AlP2Y in P3m1, trigonal by HSE03 → calculated bandgap 1.94 eV
beta-As2Mg3 in P-3m1, trigonal, -2% biaxial strain in the (10-10) plane by HSE06@PBE → calculated bandgap 1.33 eV; vs lab value: unstrained As2Mg3 (cubic, Ia-3): band gap = 2.6 eV
LaMg2 in P63/mmc, hexagonal by TPSS → calculated bandgap 0.00 eV; vs lab value: LaMg2 (C15, Fd-3m): band gap = 0 eV (a metal, no gap)
InN5Sc3Y in I4mm, tetragonal by DFT (PBEsol) (remark: doubtful: the gap is so narrow that the bands may be crossed or inverted) → calculated bandgap 0.10 eV
OPb in Cmce, orthorhombic by MS2 → calculated bandgap 1.64 eV; vs lab value: OPb (phase not stated): band gap = 2.8 eV
Bi3Ca5 in P63/mcm, hexagonal by DFT (PBEsol) → calculated bandgap 0.00 eV
Ba2HfO6Pb in P4/mmm, tetragonal, at 2.5 GPa by HSE06 hybrid DFT → calculated bandgap 1.71 eV
Si3Ge5 in P-43m by GW (G₀W₀@PBE) → calculated bandgap 0.82 eV
Br4Cs6O in R-3c, rhombohedral, on the lattice of Cs6OCl4 by HSE06@PBE → calculated bandgap 3.32 eV
AsBiMg5P2Zn in Amm2, orthorhombic, on the lattice of Cd5ZnP2BiAs by HSE06 hybrid DFT → calculated bandgap 0.58 eV
FeNi in P4mm, tetragonal, -1.5% biaxial strain in the (001) plane by r2SCAN meta-GGA → calculated bandgap 0.00 eV
BaO6SrTi2 in I4mm, tetragonal, +5.4% shear strain between [100] and [001] by DFT (PBEsol) (remark: doubtful: the cells may differ in a second way, such as a distortion that only some of them made, so their differences needn't come from the stated change) → calculated bandgap 1.98 eV; vs lab value: Ba0.5Sr0.5TiO3 (alloy, Pm-3m): optical gap = 3.05 eV (film, spin-coated at 5500 rpm on Si, annealed at 850 C, Tauc plot from reflectance)
AuInS3 in Cc, monoclinic, +0.75% biaxial strain in the (001) plane by HSE06@PBE → calculated bandgap 2.01 eV
ordered AlP0.25As0.75 in Pmm2, orthorhombic, +2% biaxial strain in the (001) plane by GW (G₀W₀@PBE) → calculated bandgap 1.82 eV
HfSSe in P3m1, trigonal by GW (G₀W₀@PBE) → calculated bandgap 1.27 eV
CdCu2O4Sn in C2/m, monoclinic, -3.6% biaxial strain in the (100) plane, other dimensions held by GLLB-SC → calculated bandgap 1.43 eV